Computed values

According to HISS, a (001) slab of MoO₆Sc₂ [P4₂/mnm] (film 9.3 angstroms in thickness) has a calculated Eg^dir of 3.794 eV.